Crystal  Space group  System  Theory  Remark  Result
Si–Ge bond cleavage in Si(OH)2F-GeH3 (a cluster model of SiGe) by HF in aqueous solution  -  3 additional explicit water molecules, 1 M etchant, associative mechanism  ωB97M-V/SMD//B3LYP-D4  this method missed its lab check  ΔG(separated reactants → reactant complex) at 25 °C 19.6 kJ/mol; Gibbs energy change at 25 °C on going from the separated reactants to transition state 1 (Si-F formation accompanied by 2 H transfers) 36.7 kJ/mol; ΔG(INT1, adduct) at 25 °C relative to separated reactants 24.7 kJ/mol; ΔG‡(TS2) with respect to the separated reactants for Si–Ge bond scission at 25 °C 58.8 kJ/mol; Gibbs free energy of the second intermediate (bond cleaved, new group on the central atom) relative to the separated reactants at 25 °C 46.6 kJ/mol; free energy of the product complex with respect to the isolated reactants at 25 °C -98.0 kJ/mol
HfB2  P6/mmm  Si replacing Hf (SiHf)  optB86b-vdW on r²SCAN geometries  not checked against measurements; may not be converged with the cell's size  heat of solution of silicon (references: bulk Si and bulk Hf) 6.15 eV
amorphous In-Zn oxide (In:Zn = 2:1)  -  Zn atom (neighbours O at 1.90, 2.03 and 2.06 Å; H at 1.70 Å; nearest metal Zn at 2.83 Å; 1.7 Å from the defect) at two interstitial H from a split H2 (charge 0; as one H on metal and a hydroxyl; the metals nearest to either H are Zn at 1.7 Å, In at 2.1 Å, In at 2.6 Å, In at 2.8 Å and In at 2.9 Å)  HSE06 on r²SCAN geometries  such values missed their lab check; a learned potential made the glass  QCC C_Q for Zn-67 -22.9 MHz; electric field gradient asymmetry parameter 0.33
InAlP2 in space group P-4m2 doped to 6.8×10²⁰ cm⁻³ with Te on the P sublattice (3.12% of sites)  -  neutral dopants arranged periodically in an ordered alloy, fixed undoped r2SCAN cell, without spin-orbit interaction  TASK on r²SCAN geometries  not checked against measurements  electron–dopant scattering potential (rms matrix element × cell volume) for states 1.11 Å⁻¹ apart and 0.14 eV from the band edge 120 eV Å³
amorphous Si3N4 with 4.3 NH2/nm² and 4.3 NH/nm²  -  band of the bend of NH bonded to two Si (one mode per cell) at the reacting site before the step N-H* + SiMe3(NMe2) → N-SiMe3* + HNMe2, simulation cell of 1.2 nm²  PBEsol  not checked against measurements; one small patch, and a learned potential made the glass; rough, from few k-points  sum of the two in-plane components of the infrared intensity per cell 190 km/mol
Ta2C  P-3m1  vacancy-mediated migration of Zn, occupying the Ta lattice site, associated with a missing Ta atom  optB86b-vdW on r²SCAN geometries  not checked against measurements; activation energies built on it missed their lab check  barrier to migration parallel to the (001) plane 3.46 eV; upper bound on the barrier to 3D long-range migration, Em 5.46 eV; highest saddle-point energy for solute jumps, relative to the most stable solute–vacancy pair 1.53 eV
F-43m AlAs containing 3.4×10²⁰ cm⁻³ of O_As defects (1.56% of As sites)  -  neutral impurities periodically arranged on sites of 3m symmetry, undoped crystal's r2SCAN cell dimensions, no spin-orbit interaction  r²SCAN  not checked against measurements  spin-down (minority) shift on doping of the lowest branch of the split conduction band edge 0.010 eV; minority-spin CB edge spectral weight in the lowest split component 66 %; shift of the second-lowest minority-spin CBM-derived level upon doping 0.126 eV; CBM spectral weight in the second lowest of its split levels (minority spin) 26 %
Al(C2H5)I* → Al(C2H5)* + I* over the clean Al-terminated D023-ZrAl3(110) surface  -  -  RPBE//rev-vdW-DF2  no saddle was found on the path; the top lies below the separated reactants or products  energy barrier of the proposed pathway from the adsorbed reactant -0.01 eV
[Co(C3H4N2)2(OH)(H2O)2]⁺ cation in water  -  trigonal bipyramidal, quartet, ligand bound by 2 ring N, protonated at ring N ×2; ligand, in any protonation state: imidazole  B3LYP-D4/C-PCM with no outer waters  -  bond distance d(O–H) for the H with the most positive atomic charge 0.971 Å; zero-point energy 544.8 kJ/mol; Co coordination number 5
RuO2  P42/mnm  F trapped at a vacancy of Ru, F next to 2 Ru and 2 O, host O displaced off the lattice sites  r²SCAN  run without spin, though r2SCAN would give the crystal moments; rough, from a coarse k-mesh  defect relaxation volume 3.1 Å3
non-crystalline In–Ga–Zn oxide with [In]:[Ga]:[Zn] = 1:1:4  -  In atom (bonded to 5 O; 3.66 Å from the defect) at an O vacancy with one H 2.9 Å away (charge -1; as H on metal; the missing O was bonded to 4 Zn; the metals nearest to the vacant site are Zn at 1.1 Å, Zn at 1.6 Å, Zn at 2.2 Å, Zn at 3.2 Å and Zn at 3.3 Å)  r²SCAN  such values missed their lab check, which had only other elements; a learned potential made the glass; metals trap two of the electrons, and in HSE06 such forms are almost never as stable as charge +1; includes a lasting rearrangement of the glass  QCC C_Q for In-115 -240 MHz; electric field gradient asymmetry parameter 0.54
phosphosilicate glass with one P to eight Si (modelled as Si32P4O74)  -  reaction Si-O + H2S → Si-SH + H-O of one molecule with one Si-O bond, at one 1.63 Å bond picked for a low transition state, with the attacked Si bonded to 4 O, and the leaving O to 2 Si at an angle of 127° to the bond  r²SCAN on r²SCAN+rVV10 geometries  not checked against measurements; the glass is a bond-switching model  energy of the pre-reaction complex relative to the gas-phase molecule and the bare glass -0.02 eV
cubic diamond (C)  -  interstitial N atom (N_i), total spin moment of 0 μB in the +1 charge state and 1 μB in the 0 charge state  DD-r²SCAN  such values missed their lab check  Eem^vert (e⁻ capture, initial q = +1) 4.72 eV; optical ionization energy (vertical) for electron detrapping from charge 0 4.97 eV; Eem for hole capture at q = 0 (vertical, if radiative) 0.62 eV; vertical valence-band-to-defect transition energy, initial charge +1 0.86 eV
HCOOH(ads) → CHOH(ads) + O(ads) on Mo(110) at an O precoverage of 6.2 nm⁻²  -  A = 1.12 nm²  r²SCAN+rVV10//rev-vdW-DF2  the same calculation in rev-vdW-DF2 missed its lab check on clean surfaces' barriers; the barrier may be too high, as the path starts above the reactants' lowest state  intrinsic activation energy of the surface step, from the adsorbed reactant 0.48 eV
iron substituted on the hafnium site at the 180° domain wall on (010) in ferroelectric Pca2_1 Hf0.5Zr0.5O2  -  Pbca-like wall with tetragonal mode reversed and polar layers in registry, layered cation order along c, q = -1, defect at (0, 0, 0) in the nonpolar parent cell, one defect per 53 Å² of wall, wall motion with O passing through the cation plane  HSE06 on r²SCAN+rVV10 geometries  not checked against measurements; uncorrected for its images' field, which can attract the wall  easier-direction activation barrier for a domain-wall step across the defect 0.878 eV; ΔE‡ of the domain-wall step through the defect, harder direction 0.933 eV; highest overall energy barrier for domain-wall motion past the defect in the easier direction 0.941 eV; Ea for domain-wall motion past the defect (overall, hard direction) 0.945 eV
S-covered Cu(100) at a coverage of 1.0 S atoms/nm², starting from the clean surface  -  reaction 1/2 S2(g) → S(surface), cell area 1.01 nm²  rev-vdW-DF2//r²SCAN+rVV10  r2SCAN+rVV10 missed its lab check  ΔEr averaged over coverage from 0 to this value -2.47 eV
zinc-blende GaP  F-43m  interstitial H atom (H_i), net magnetization 1 μB (q = 0), 0 μB (q = -1), metastable geometry for q = 0  HSE06  one charge is never the lowest (negative U); from an extrapolated curve; such barriers missed their lab check, and real ones can be far lower  classical activation energy for hole capture at charge -1, from the CC diagram 0.06 eV
gas-phase pre-insertion complex of Ta(CH3)3Cl2 and GeH2 leading to Ta(GeH2CH3)(CH3)2Cl2  -  S = 0  PW6B95-D3(BJ)//ωB97X-D3(BJ)  not checked against measurements  298 K enthalpy referenced to the isolated reactants -105.4 kJ/mol
3C-SiC  F-43m  Pt replacing Si (PtSi), total spin moment of 1 μB in the +1 charge state and 2 μB in the 0 charge state  HISS  the spin is unsure; the carrier changes its orbital on the way; such barriers missed their lab check, and real ones can be far lower  Marcus activation energy for electron capture by the defect in charge state +1 0.86 eV; Marcus activation energy for hole capture by the defect in charge state 0 0.95 eV
Pt-for-Ni substitution in amorphous Ni55W45  -  site-averaged  r²SCAN  this method missed its lab check; a learned potential made the glass; only 1 site gave a value; sites were chosen for an easy hop of the host's atom  vacancy-hop activation energy relative to Ni self-diffusion (migration barrier difference minus binding energy) 0.21 eV
Ga dangling bond (backed by three N) with the Ga replaced by Si, near the interface of SiO2 on the polar faces of Al0.25Ga0.75N  -  Al0.25Ga0.75N side of interface 1 with SiO2 (Al0.25Ga0.75N(0001), metal polarity), distance 0.5 Å  HISS  one site in one model; a metastable level in HSE06; the carrier is trapped on other atoms nearby; the same calculation in HSE06 missed its lab check  0/-1 trap level above the Al0.25Ga0.75N valence band edge 4.03 eV
reconstructed alpha-cristobalite SiO2(101) slab with NH2, 2.5 HCl per nm² adsorbed  -  cell area 1.63 nm²  r²SCAN+rVV10  the surface is metastable, as it has a lower form  average Bader charge before modification on lifted surface N bonded to 2 added H -1.60 e; mean net Bader charge after modification, lifted surface N atoms bonded to 2 added H atoms -1.14 e
bond scission in CH3OH* yielding CH2OH* + H* on Si-terminated HfSi(210) (axes chosen so that b < c < a)  -  -  optB88-vdW//rev-vdW-DF2  the same calculation in rev-vdW-DF2 missed its lab check  intrinsic activation energy of the surface step, from the adsorbed reactant 1.45 eV; ETS relative to the gas-phase reactant 0.25 eV
bare tetragonal SrTiO3(001), TiO2-ended  -  ordered monolayer of the phosphonic acid C6H7O3P (R-PO(OH)2 → RPO3H* + H*, R = phenyl, H* on a surface anion), 4.95 × 10¹⁴ molecules/cm², 3 per cell  optB88-vdW on rev-vdW-DF2 geometries  not checked against measurements; not every molecule is bonded to the surface; protons moved, so the layer isn't quite the equation's product  reaction energy per molecule relative to the uncoated surface and gas-phase molecules (negative = favorable) -2.96 eV